Computed values

Compound	Space group	Case	Method	Remark	Hole effective mass (harmonic mean over directions) [m₀]
C₃H₁₂AlN	R3m	-	DFT (PBEsol)	doubtful	3.136
r-boron nitride	-	-	GFN1-xTB (tight binding)	-	1.288
Sr₆SbP₅	P31m	-	r2SCAN meta-GGA	-	0.583
scandium tantalate	P2₁	+1.5% shear strain between [100] and [010]	r2SCAN meta-GGA	doubtful: the cell may not be fully relaxed	3.414
SiCl₃	R3̄	-0.8% biaxial strain in the (0001) plane	rev-vdW-DF2	doubtful	2.407
BaSrSTe	R3m	-	MS1	-	0.544
InGaS₃	P6₁	at 3 GPa	r2SCAN meta-GGA	doubtful: two programs disagree under PBEsol	2.024
InBiTa2O8	I-4	on the lattice of InBiV2O8	DFT (PBEsol)	-	2.783
ZrGeO4	P4/nbm	-	rev-vdW-DF2	doubtful	3.116
C₄H₂₀Cl₆Ir₂O₆	P1̄	at 2 GPa	rVV10	doubtful	5.470
calcium carbide	I4/mmm	-	DFT (PBEsol)	-	2.456
BaPbSn₂O₆	Amm2	-	GLLB-SC	-	1.493